formula  symmetry  system  observed  method  remark  result
monoclinic ZnPtMg  Pm  -  -  AM05  -  density of states N(E) averaged over approximately E$_{F}$ ± 0.2 eV 0.304 states/eV per atom
rhombohedral NiTiSi$_{4}$  R$\bar{3}$m  +0.75% uniaxial strain along [11-20]  -  DFT (LDA)  -  density of states N(E) averaged over approximately E$_{F}$ ± 0.2 eV 0.361 states/eV per atom; strain energy 0.436 meV per atom; uniaxial stress (+ tensile, − compressive) 1.285 GPa
tetragonal Pt$_{3}$CaSi  I4mm  -  -  DFT-PBEsol  -  C$_{33}$ 272.1 GPa; C$_{44}$ 57.97 GPa; Drude ħω_p (rms average over x, y and z) 3.261 eV; ħω_p,ab 3.188 eV; ħω_p,c 3.401 eV; bulk resistivity × MFP, directional mean 28.32 10⁻¹⁶ Ω m²
cubic W$_{4}$TiSc  F$\bar{4}$3m  on the lattice of ScTiFe4  -  PBEsol+SOC  -  density of states N(E) averaged over approximately E$_{F}$ ± 0.2 eV 0.502 states/eV per atom
tetragonal Hf$_{3}$S$_{2}$  I4/mmm  -  -  DFT-r2SCAN  -  density of states N(E) averaged over approximately E$_{F}$ ± 0.2 eV 0.289 states/eV per atom
La2NiN2  I4/mmm  -  -  DFT-PBEsol  -  formation energy -1.18 eV per atom
tetragonal Al$_{2}$PBi  I$\bar{4}$2d  -3% uniaxial strain along [001]  -  DFT-PBEsol  -  strain energy 3.819 meV per atom; uniaxial stress (+ tensile, − compressive) -1.533 GPa
LuGeS  P4/nmm  -  -  DFT-r2SCAN  -  (ρλ)_c 132.4 10⁻¹⁶ Ω m²
3R-GaSe  -  -  highest zone-centre phonon 307.4 cm⁻¹ (γ, single crystal, 298 K, A1 mode, Raman scattering)  rev-vdW-DF2  without LO-TO splitting  ω$_{max}$(Γ) 297 cm⁻¹
CaPtWO6  P312  -  -  DFT-PBEsol  without LO-TO splitting  ω$_{max}$(Γ) 746 cm⁻¹
NbW2Mo  F-43m  -  -  PET-OMAD-S (machine-learned potential)  -  longitudinal sound speed in the polycrystalline material 5.105 km s⁻¹; polycrystalline transverse sound velocity 2.555 km s⁻¹; Θ$_{D}$ (elastic) 338.7 K
ScV5  Cmmm  -  -  HSE03+SOC  -  calculated electronic band gap 0.00 eV